PBEsol predicts that N diffusion along the coherent interface of Rh(111) with Ru(0001) (matched at 1:1 surface cells, rotated by 0°, Ru strained by -0.6% and -0.6%) (remark: the same calculation in r2SCAN missed its lab check; an idealized interface) has an energy of substitutional N above the most favourable N configuration there of 1.39 eV and an interstitial N energy relative to the most stable N site there of 0.00 eV.

RPBE predicts that N diffusion along the coincidence interface of Cu(111) with Al-terminated α-Al2O3(0001) (matched at 13:4 surface cells, rotated by 13.9°, Al2O3 strained by -4.2% and -4.2%) (remark: the same calculation in r2SCAN missed its lab check; an idealized interface; the cell's two interfaces act on each other across the thin layer) has an energy of substitutional N above the most favourable N configuration there of 0.07 eV and an interstitial N energy relative to the most stable N site there of 0.00 eV.

RPBE gives GB diffusion of N in bcc W (along the Σ5(210)[001] STGB) (remark: the same calculation in r2SCAN missed its lab check) an energy of substitutional N above the most favourable N configuration there of 0.87 eV and an interstitial N energy relative to the most stable N site there of 0.00 eV.

RPBE predicts that GB diffusion of N in bcc Mo (along the Σ5(210)[001] STGB) (remark: the same calculation in r2SCAN missed its lab check) has an energy of substitutional N above the most favourable N configuration there of 0.23 eV and an interstitial N energy relative to the most stable N site there of 0.00 eV.